Simulation summary

Be4 Rh3 (R$\bar{3}$m); r2SCAN; average volume per atom 10.4 Å³ per atom